Computed values

[r2SCAN] Sc3MgNi4 in R-3m: imaginary dielectric function ε_2 (interband only) at 3 eV = 12, imaginary dielectric function ε_2 (interband only) at 5 eV = 10
[r2SCAN] tetragonal Pt5InSi in P4/mmm: imaginary dielectric function ε_2 (interband only) at 0.5 eV = 35, imaginary dielectric function ε_2 (interband only) at 0.75 eV = 32, imaginary dielectric function ε_2 (interband only) at 1 eV = 30, imaginary dielectric function ε_2 (interband only) at 1.25 eV = 47, imaginary dielectric function ε_2 (interband only) at 1.5 eV = 37, imaginary dielectric function ε_2 (interband only) at 2 eV = 25
[r2SCAN+rVV10] Ba2MnTeSe2 in Pnma: average Bader charge of Ba = 1.44 e, average Bader charge of Mn = 0.97 e, average Bader charge of Te = -1.19 e, average Bader charge of Se = -1.33 e
[r2SCAN] Ta2W3 in P4/mmm: first-neighbor distance r(W–W) = 2.75 angstrom, d_NN(Ta–W) = 2.78 angstrom
[r2SCAN+rVV10] hexagonal W2Te3Se in P-6m2: selenium electric field gradient (V_zz) = -11.0 ×10²¹ V/m², (V_xx − V_yy)/V_zz at the Se site = 0.00
[r2SCAN] rhombohedral La2CuRhO6 in R-3: saturation magnetization = 0.19 T
[r2SCAN] monoclinic Mg3Pt7 in C2/m: imaginary dielectric function ε_2 (interband only) at 3 eV = 14, imaginary dielectric function ε_2 (interband only) at 5 eV = 5.4
[r2SCAN] triclinic sodium orthotitanate in P-1: Bader volume averaged over Na sites = 9.0 Å3, Bader volume averaged over Ti sites = 8.5 Å3, Bader volume averaged over O sites = 20.1 Å3
[r2SCAN] CaSc2Au4Al in R-3m: Ca 3d projected DOS at the Fermi level (states/eV per Ca atom) = 0.21, Sc 3d projected DOS at the Fermi level (states/eV per Sc atom) = 0.76, Au 5d projected DOS at the Fermi level (states/eV per Au atom) = 0.065, Al 3p projected DOS at the Fermi level (states/eV per Al atom) = 0.36
[r2SCAN+U] orthorhombic Cu2FeO4 in Imma: shear modulus = 63.5 GPa, modulus of elasticity in tension = 170 GPa, Poisson coefficient = 0.34, mass density = 5.73 g/cm3, K = 170 GPa, A^U = 0.40
[r2SCAN] monoclinic Sr2AuSi2 in C2/m: E_form = -0.64 eV per atom
[r2SCAN+U] cubic Ba2MgFeO6 in Fm-3m: real part of the dielectric constant at a wavelength of 633 nm = 9.6, imaginary part of the dielectric function at 633 nm = 2.9
[r2SCAN] bismuth ruthenate pyrochlore: volume dependence of the magnetic moment, ∂ln m/∂ln V = 1.45, K = 189 GPa
[r2SCAN+rVV10] triclinic C11H12O2 in P-1: density-of-states mass of conduction electrons = 6.9 mₑ, electron effective density of states (Nc) at 300 K = 4.5e+20 cm⁻³, energy of the next conduction band above the lowest one = 0.16 eV, effective mass of holes = 3.9 mₑ, m_dh* = 5.2 mₑ, N_V (300 K) = 3e+20 cm⁻³
[r2SCAN] monoclinic La8AgSn2 in C2/m: E_form = -0.41 eV per atom
[r2SCAN] rhombohedral Sc8PTe4S3 in R-3m: incompressibility = 84 GPa